| Formula | Symmetry | System | Functional | Remark | Heat of formation [eV per atom] |
|---|---|---|---|---|---|
| tetragonal Sc3Au4 | I4/mmm | - | MS-PBEl | doubtful: it includes the strain energy of another functional's geometry | -0.79 |
| Ga2AlNP2 | P3m1 | - | TPSS | doubtful: it includes the strain energy of another functional's geometry | -0.33 |
| trigonal NbMoSe4 | P-3m1 | - | r2SCAN+rVV10 | - | -0.86 |
| cubic Ca8Co | Fm-3m | - | r²SCAN | - | 0.11 |
| monoclinic Cu3AlGa2Te6 | Cm | Cm ordering, 40% unlike pairs | LDA | doubtful: it includes the strain energy of another functional's geometry | -0.21 |
| tetragonal Sc2CrAg | P4/mmm | - | PBEsol | - | 0.02 |
| tetragonal FePdTi2 | P4/mmm | - | MACE-MPA-0 (machine-learned potential) | - | -0.38 |
| triclinic Ti4NbW3Cu4 | P-1 | - | PBEsol | - | -0.12 |
| WMo2S2Se4 | P3m1 | - | rev-vdW-DF2 | - | -0.76 |
| tetragonal CuRuAl2 | P4/mmm | - | PET-OMat-S (machine-learned potential) | - | -0.45 |
| C12H10CuN12 | P-1 | - | HSE06+D3(BJ) | doubtful: it includes the strain energy of another functional's geometry | 0.07 |
| rhombohedral Pb2Sn2CdS5 | R3m | - | MACE-MPA-0 (machine-learned potential) | - | -0.47 |
| Y4Co2Sn5 | C2/m | - | PBEsol | - | -0.67 |
| cubic LaSn | Pm-3m | - | RPA@r2SCAN | doubtful: it includes the strain energy of another functional's geometry | -0.64 |
| tetragonal Cu4NpO5 | I4/m | - | PBEsol | - | -1.10 |
| monoclinic Hf2IrAl5 | C2/m | - | PBEsol | - | -0.35 |
| tetragonal Ru2NiGeSi2 | P4/mmm | - | RPA@r2SCAN | - | -0.31 |
| trigonal MgAl2TiO6 | P-3m1 | - | SevenNet-0 (machine-learned potential) | - | -2.89 |
| monoclinic sulfur dioxide | P21 | - | RPA@r2SCAN | - | -1.09 |
| monoclinic Pb2BiNbO6 | C2/m | - | r²SCAN | doubtful: it includes the strain energy of another functional's geometry | -1.86 |
| rhombohedral LiIrPb2O6 | R3 | - | MS2 | doubtful: it includes the strain energy of another functional's geometry | -1.15 |
| orthorhombic MnFe2Co2 | Fmm2 | - | AM05 | doubtful: it includes the strain energy of another functional's geometry | 0.07 |
| monoclinic ordered HfSe2.5S0.5 | Pm | - | PET-OMAD-S (machine-learned potential) | doubtful: it includes the strain energy of another functional's geometry | -1.06 |
| tetragonal MnRh2Ge4 | P4/mmm | - | optB88-vdW | doubtful: it includes the strain energy of another functional's geometry | -0.05 |
| Zr5Mn3 | P4/mmm | - | r²SCAN | doubtful: a missing or small moment may come from starting with too little spin, or none | 0.12 |
| SrNb2O6 | Pbcn | - | r²SCAN | - | -3.17 |
| tetragonal CaBeZn2S4 | I-42m | - | optB86b-vdW | doubtful: it includes the strain energy of another functional's geometry | -1.23 |
| monoclinic LiCuGa2Se2S2 | C2 | - | PBEsol | - | -0.74 |
| monoclinic Hg4SSe2Te | C2 | - | PBEsol | - | -0.17 |
| monoclinic Ag2Cd3Sn | C2/m | - | optB88-vdW | - | 0.02 |
| tetragonal Ga5Sn3 | P4/mmm | - | HSE06 | doubtful: it relaxed to a cell whose proportions differ from the given one's by over 8% | 0.13 |
| HgCd4S5 | I-4 | - | PET-OMat-S+D3(BJ) (machine-learned potential) | - | -0.58 |